formula; symmetry; case; theory; remark; result
cubic Sc2O3; Ia-3; pair made of a magnesium atom occupying a scandium lattice site and a missing oxygen atom, charge +1, on the Sc site with 6 O at 2.08 to 2.16 Å, atom: O with 3 Sc at 2.06 to 2.14 Å and 1 Mg at 2.11 Å, 2.1 Å from the defect; HSE06 ΔSCF on r2SCAN geometries; such values missed their lab check; O 1s core-electron binding energy shift (ΔCEBE) relative to the pristine lattice 0.18 eV
Ti2CN; I41/amd; rhenium hopping between interstitial positions, ordered alloy; r²SCAN; -; "QTAIM (Bader) net atomic charge of Re at the saddle point 0.63 e; transition-state rhenium magnetic moment 0 μ_B; relaxation volume at the saddle point 27.7 Å3; shortest Re-N interatomic distance at the saddle point 1.82 angstrom; shortest Re-C interatomic distance at the saddle point 2.04 angstrom; shortest Re-Ti interatomic distance at the saddle point 2.19 angstrom"
amorphous mixed oxide of indium, gallium and zinc in the atomic proportions 3:2:1; -; In atom (bonded to 6 O at 2.11 to 2.25 Å), pristine, quenched model 3; HSE06 on r2SCAN geometries; "such values missed their lab check, which had only other elements; a learned potential made the glass"; C_Q(¹¹⁵In) 218 MHz
zinc-blende CdTe; F-43m; P on Cd's site, with the pure elements as reservoirs; HSE06; not checked against measurements; "midgap formation energy 3.08 eV; ground-state defect charge for EF − EV = Eg/2 1 e; formation energy E_f of the defect with charge +1 for a Fermi level at the top of the valence band 2.29 eV; formation energy E_f of the defect with charge 0 for a Fermi level at the top of the valence band 3.44 eV"
SiH2Cl2(ads) → SiHCl2(ads) + H(ads) on Mo3Si(110) (Si termination, Cl precoverage 8.9 nm⁻²); -; simulation cell of 1.35 nm² in the surface plane; r2SCAN+rVV10//rev-vdW-DF2; "the same calculation in rev-vdW-DF2 missed its lab check on clean surfaces' barriers; it may split as it lands; the barrier may be too low, as DFT didn't follow the whole path"; activation energy from the adsorbed reactant 2.03 eV
clean (110) surface of GaP; -; "reaction Mg(C5H5)2(g) → MgC5H5* + C5H5* (dissociative adsorption; MgC5H5 goes to the Ga atom and C5H5 to the P atom) at two top atoms that face each other across a trough (bare Ga and bare P), 1.25 nm² slab cell"; r2SCAN+rVV10; -; "Mg-Ga distance in the product between the atoms that were meant to bond 3.17 Å; interatomic distance of the newly created C-P bond in the reaction product 1.94 angstrom"
Si2N2O; Cmc21; pair made of a boron atom occupying a silicon lattice site and an oxygen-on-nitrogen antisite defect, charge -1, spin 1/2, about C1 symmetry, nucleus: N with 1 B at 1.54 Å and 2 Si at 1.70 to 1.71 Å, 1.54 Å from the atom with the most spin; r2SCAN on HSE06 geometries; this charge is never the stable one; "¹⁴N NQCC -1.99 MHz; local spin population from Voronoi analysis 0.059 electrons"
the reaction IrCp(CO)2* → Ir(cyclo[CCHCHCHCH])(CO)2* + H* on Ir(111) precovered with 5.6 NH per nm²; -; 1.61 nm² cell; harmonic transition-state theory on RPBE//rev-vdW-DF2; "the layer rearranges into a lower form than its reference; the layer has a lower arrangement that the search missed; counts from the reactant's rearranged layer; the top may be too high, as its layer is in a higher form than the reactant's; the search may have missed a lower arrangement of the layer; may be too fast, as any rise to the separated fragments isn't counted"; "log10(k1/s⁻¹), forward step, T = 200 °C -2.7; log10(k1/s⁻¹), forward step, T = 300 °C 0.0; log10(k1/s⁻¹), forward step, T = 400 °C 1.9"
CHC* → CH* + C* on Al-terminated Ni2Al3(10-11); -; -; r2SCAN+rVV10//rev-vdW-DF2; not checked against measurements; energy of reaction with all species adsorbed separately -1.87 eV
adsorbate-free β-Ga2O3(010); -; "surface O atom (bonded to H and 2 Ga; donating an H bond to Cl; 0.9 Å above the adsorbate-free surface's top heavy atom) beside reacted HCl (split into Cl (on Ga) and H (on O)), adsorbed at an areal density of 0.73/nm²"; r2SCAN ΔSCF on r2SCAN+rVV10 geometries; "its lab check passed, but had no case like this; the surface is metastable, as it has a lower form; other products may be lower"; "BE(O 1s) relative to E_vac of the surface prior to adsorption (single-line experimental calibration) 538.06 eV; O 1s relative binding energy (substrate line set to zero) 1.72 eV; O 1s initial-state shift vs. the substrate line 1.03 eV; relaxation contribution to the O 1s chemical shift with respect to the substrate peak 0.69 eV"
indium gallium zinc oxide InGaZnO4; P2/m; rhenium atom occupying a gallium lattice site, Ga and Zn ordered in rows, charge +2, spin 1, about Cs symmetry, nucleus: O with 1 Re at 1.81 Å and 2 Zn at 2.08 Å, 1.81 Å from the atom with the most spin; r2SCAN on HSE06 geometries; -; "oxygen-17 quadrupole coupling constant (QCC) 5.68 MHz; local spin population from Voronoi analysis 0.112 electrons"
an O vacancy with 2 N in place of 2 O beside it near the interface of amorphous Al2O3 on amorphous SiO2; -; 1.2 Å into the amorphous Al2O3 from interface 1; HSE06; one site in one model; "total spin magnetization in charge state +1 1 μ_B; max. Hirshfeld spin per atom (N, q = +1) 0.75 μ_B"
H2 adsorbed on Si-terminated IrSi(011) (axes b < a < c) with 7.6 Si per nm² adsorbed beforehand; -; simulation cell of 1.57 nm² in the surface plane; rev-vdW-DF2; this method missed its lab check on clean surfaces; "adsorption energy E_ads (negative = bound) -0.08 eV; ΔE_ads relative to the clean surface (positive = weaker adsorption) -0.02 eV"
gas-phase dissociation CrCp(CO)2(NO)⁺ → CrCp(CO)2 + NO⁺; -; -; ωB97M-V//ωB97X-D3(BJ); "not checked against measurements; far from the other functionals; the double hybrid and the other functionals disagree; spin-contaminated"; dissociation energy D_0 4.41 eV
o-HfO2; Pca21; pair made of a tantalum atom occupying a hafnium lattice site and a zirconium atom occupying a hafnium lattice site, charge 0, spin 1/2, about C1 symmetry, nucleus: Hf with 7 O at 2.04 to 2.25 Å, 3.52 Å from the atom with the most spin; r2SCAN on HSE06 geometries; "hardly checked against measurements for such a metal; the electron may be partly the host's own; the isotropic part lacks core polarization"; "isotropic hyperfine coupling constant of ¹⁷⁷Hf 9.91 MHz; ¹⁷⁷Hf anisotropic hyperfine parameter b (A∥ = a + 2b) -0.30 MHz"
dissociation of adsorbed Zn(Me-amd) into adsorbed Zn and adsorbed Me-amd on Co(0001); -; Me-amd: N,N'-dimethylacetamidinate; rev-vdW-DF2; "this method missed its lab check; the saddle has no imaginary mode on a rigid slab"; activation energy from the adsorbed reactant 0.01 eV